DFT results

Within LDA, monoclinic Mg4NiB15 (space group Cm) (two solute atoms near each other) (remark: doubtful: it includes the strain energy of another functional's geometry) is found to have an energy of the pair relative to the two isolated defects of -0.787 eV.
Within rev-vdW-DF2, Na2ZrGe2SO6 (space group P1) (close pair) (remark: doubtful: it includes the strain energy of another functional's geometry) is found to have an energy of the pair relative to the two isolated defects of 0.218 eV.
Within r2SCAN+SOC, Rh15Ir2Pt19 (space group P-1) (far pair) (remark: doubtful: it includes the strain energy of another functional's geometry) is found to have an energy of the pair relative to the two isolated defects of -0.002 eV.
monoclinic Fe8Co2Ni5Pt (space group C2/m) (well-separated dopants) was studied in r2SCAN (remark: doubtful: the cell, or its vacuum, may be too small for this result), where its energy of the pair relative to the two isolated defects equals -0.013 eV.
Within r2SCAN, triclinic Ba2ZnSi2SO6 (space group P1) (pair arrangement: intermediate) is found to have an energy of the pair relative to the two isolated defects of -0.068 eV.
Within HSE06, triclinic Sc4InGaON5 (space group P1) (two solute atoms near each other) (remark: doubtful: it includes the strain energy of another functional's geometry) is found to have an energy of the pair relative to the two isolated defects of 0.423 eV.
monoclinic MgCd7Se4Te4 (space group Cm) (pair arrangement: intermediate) was studied in SCAN+rVV10 (remark: doubtful: it includes the strain energy of another functional's geometry), where its energy of the pair relative to the two isolated defects equals 0.110 eV.
monoclinic Li2Ni13Au5 (space group C2/m) (pair arrangement: intermediate) was studied in r2SCAN (remark: doubtful), where its energy of the pair relative to the two isolated defects equals 0.141 eV.
Within r2SCAN, orthorhombic Sn2Bi10Se9O12 (space group Amm2) (pair arrangement: intermediate) (remark: doubtful: the cells may differ in a second way, such as a distortion that only some of them made, so their differences needn't come from the stated change) is found to have an energy of the pair relative to the two isolated defects of 0.093 eV.
tetragonal Ti8FeCo7 (space group I4/mmm) (two solute atoms near each other) was studied in SevenNet-0 (machine-learned potential), where its energy of the pair relative to the two isolated defects equals -0.019 eV.
Within PBEsol, monoclinic Zn4Ge4SiAs7 (space group C2) (well-separated dopants) is found to have an energy of the pair relative to the two isolated defects of 0.011 eV.
triclinic InSn5Ge6Si4 (space group P1) (pair arrangement: intermediate) was studied in r2SCAN (remark: doubtful: the reference from which the result counts may be unsound), where its energy of the pair relative to the two isolated defects equals 0.128 eV.
Pt6Te7I (space group R3m) (far pair) was studied in PBEsol (remark: doubtful: the reference from which the result counts may be unsound), where its energy of the pair relative to the two isolated defects equals -0.063 eV.
triclinic Ir2W2PO9 (space group P1) (two solute atoms near each other) was studied in optB88-vdW (remark: doubtful: it includes the strain energy of another functional's geometry), where its energy of the pair relative to the two isolated defects equals -0.645 eV.
Within r2SCAN+rVV10, triclinic AuSi7C8 (space group P1) (pair arrangement: intermediate) (remark: doubtful: it includes the strain energy of another functional's geometry) is found to have an energy of the pair relative to the two isolated defects of 0.015 eV.
Within PET-OMat-S (machine-learned potential), V4O9Br (space group Cm) (close pair) is found to have an energy of the pair relative to the two isolated defects of 0.583 eV.
monoclinic In2Al6SnSb7 (space group C2) (two solute atoms near each other) was studied in r2SCAN, where its energy of the pair relative to the two isolated defects equals -0.032 eV.
triclinic Ba4BO7 (space group P1) (well-separated dopants) was studied in mBEEF (remark: doubtful: it includes the strain energy of another functional's geometry), where its energy of the pair relative to the two isolated defects equals -0.763 eV.
triclinic TlPb5Sn2S4Se4 (space group P1) (pair arrangement: intermediate) was studied in PET-OMat-S (machine-learned potential), where its energy of the pair relative to the two isolated defects equals 0.354 eV.
cubic Fe8Al7Pt (space group Fd-3m) (well-separated dopants) was studied in MACE-MPA-0 (machine-learned potential) (remark: doubtful: the cells may differ in a second way, such as a distortion that only some of them made, so their differences needn't come from the stated change), where its energy of the pair relative to the two isolated defects equals -0.001 eV.
Within r2SCAN, triclinic Mn3Al8CdSi (space group P1) (two solute atoms near each other) (remark: doubtful: the cells may be in different spin or electronic states, so their differences needn't come from the stated change) is found to have an energy of the pair relative to the two isolated defects of -1.470 eV.
Cs4LiNi5S8 (space group Cm) (far pair) was studied in r2SCAN+rVV10 (remark: doubtful: it includes the strain energy of another functional's geometry), where its energy of the pair relative to the two isolated defects equals -0.045 eV.
Within r2SCAN+D3(BJ)+SOC, monoclinic Al16P10SiAs5 (space group Cc) (well-separated dopants) (remark: doubtful: it includes the strain energy of another functional's geometry) is found to have an energy of the pair relative to the two isolated defects of -0.067 eV.
monoclinic Au3Cu12Zn10Ag2 (space group C2/m) (two solute atoms near each other) was studied in HSE06 (remark: doubtful: it includes the strain energy of another functional's geometry), where its energy of the pair relative to the two isolated defects equals 0.058 eV.